Computed values

A sheet of In6Se5S (+1% uniaxial strain along a shortest lattice vector) was studied in DFT-r2SCAN, where its energy relative to the unstrained cell equals 0.575 meV/atom and its uniaxial stress, positive in tension equals 0.525 N/m. Within DFT-PBE, Ag7In3 (P3m1) (+1.6% uniaxial strain along [0001], other dimensions held) (remark: doubtful: the k-mesh, or the interpolation on it, may be too coarse) is found to have an energy relative to the unstrained cell of 1.392 meV/atom and a uniaxial stress, positive in tension of 1.199 GPa. Within DFT-PBEsol, GeSi2O6 (C222, orthorhombic) (+1.6% uniaxial deformation along [001], cell otherwise fixed) is found to have an energy relative to the unstrained cell of 1.745 meV/atom and a uniaxial stress, positive in tension of 2.613 GPa. Within PET-OMAD-S (machine-learned potential), Ta2O5 (Cmmm, orthorhombic) (under biaxial strain of +1.6% in the (001) plane) is found to have an energy relative to the unstrained cell of 11.86 meV/atom and a mean in-plane stress, positive in tension of 8.296 GPa. Ti2MoPtSi4 (Pm, monoclinic) (under biaxial strain of +3% in the (001) plane) was studied in DFT-r2SCAN, where its energy relative to the unstrained cell equals 7.773 meV/atom and its mean in-plane stress, positive in tension equals 2.389 GPa. Within DFT-r2SCAN, AuTe2I (Pmma) (-2.4% biaxial strain in the (001) plane) is found to have an energy relative to the unstrained cell of 7.287 meV/atom and a mean in-plane stress, positive in tension of -1.527 GPa. Within MACE-MPA-0 (machine-learned potential), Ta2NbC3 (Immm) (-3.6% uniaxial strain along [100], other dimensions held) is found to have an energy relative to the unstrained cell of 31.73 meV/atom and a uniaxial stress, positive in tension of -26.03 GPa. Sn4Ge2SeTe5 (P3m1) (-3% biaxial strain in the (0001) plane) was studied in SevenNet-0 (machine-learned potential), where its energy relative to the unstrained cell equals 9.154 meV/atom and its mean in-plane stress, positive in tension equals -1.665 GPa. Within revPBE+D3(BJ), Al2SeS (P-6m2, hexagonal) (under biaxial strain of +2.25% in the (0001) plane) is found to have an energy relative to the unstrained cell of 8.844 meV/atom and a mean in-plane stress, positive in tension of 2.781 GPa. L10 NiFe (P4/mmm, tetragonal) (under biaxial strain of -1.5% in the (001) plane) was studied in EAM (force field), where its energy relative to the unstrained cell equals 2.844 meV/atom and its mean in-plane stress, positive in tension equals -3.121 GPa. Within DFT-PBEsol, monoclinic WO3 (P21/c) (+2.4% biaxial strain in the (100) plane, other dimensions held) is found to have an energy relative to the unstrained cell of 8.320 meV/atom and a mean in-plane stress, positive in tension of 5.251 GPa. Within DFT-r2SCAN, ScTaO4 (Pnc2, orthorhombic) (under uniaxial strain of +0.8% in the [001] direction) is found to have an energy relative to the unstrained cell of 0.420 meV/atom and a uniaxial stress, positive in tension of 1.443 GPa. Within PET-OMat-S (machine-learned potential), rock-salt TaC (Fm-3m) (-3% biaxial strain in the (001) plane) is found to have an energy relative to the unstrained cell of 53.62 meV/atom and a mean in-plane stress, positive in tension of -27.66 GPa. Within DFT-r2SCAN, an atomically thin sheet of MoO2 (in-plane εxx = εyy = +1%) is found to have an energy relative to the unstrained cell of 4.492 meV/atom and a mean in-plane stress, positive in tension of 3.268 N/m. MgCd3Zn4O8 (Pm) (+2.25% uniaxial strain along [001]) was studied in MACE-MPA-0 (machine-learned potential), where its energy relative to the unstrained cell equals 2.610 meV/atom and its uniaxial stress, positive in tension equals 2.753 GPa. Within CHGNet 0.3.0 (machine-learned potential), Sr2NbTiO6 (P4/mmm, tetragonal) (strained +2.25% in shear between [110] and [001]) is found to have an energy relative to the unstrained cell of 1.019 meV/atom and a shear stress of 1.102 GPa. Within CHGNet 0.3.0+D3(BJ) (machine-learned potential), La4Ti3O12 (R-3, rhombohedral) (under biaxial strain of -0.75% in the (0001) plane) is found to have an energy relative to the unstrained cell of 1.199 meV/atom and a mean in-plane stress, positive in tension of -2.084 GPa. Within Tersoff (force field), an atomically thin sheet of BN (in-plane εxx = εyy = +0.75%) is found to have an energy relative to the unstrained cell of 3.375 meV/atom and a mean in-plane stress, positive in tension of 2.621 N/m. B1 AlN (ε_biax = +1.6% in the (111) plane, all other strains zero) was studied in PBE+D4, where its energy relative to the unstrained cell equals 9.334 meV/atom and its mean in-plane stress, positive in tension equals 11.00 GPa. Pb2ZrTiO6 (R3m, rhombohedral) (under biaxial strain of +1.6% in the (0001) plane) was studied in CHGNet 0.3.0 (machine-learned potential), where its energy relative to the unstrained cell equals 4.463 meV/atom and its mean in-plane stress, positive in tension equals 3.143 GPa. Within PET-OMat-S (machine-learned potential), Ti4NiP (P4/mcc, tetragonal) (under biaxial strain of +0.75% in the (100) plane) is found to have an energy relative to the unstrained cell of 0.962 meV/atom and a mean in-plane stress, positive in tension of 1.401 GPa. Within DFT-PBEsol, an atomically thin sheet of ZrTiS2Se2 (uniaxial ε = +2% along the shortest lattice translation) is found to have an energy relative to the unstrained cell of 2.238 meV/atom and a uniaxial stress, positive in tension of 1.218 N/m. MgZn5O6 (Cm) (+3.6% uniaxial strain along [001], other dimensions held) was studied in MACE-MPA-0 (machine-learned potential), where its energy relative to the unstrained cell equals 8.476 meV/atom and its uniaxial stress, positive in tension equals 5.963 GPa. GaAl2P3 (C222) (-2% biaxial strain in the (010) plane) was studied in GFN1-xTB (tight binding), where its energy relative to the unstrained cell equals 5.826 meV/atom and its mean in-plane stress, positive in tension equals -2.226 GPa.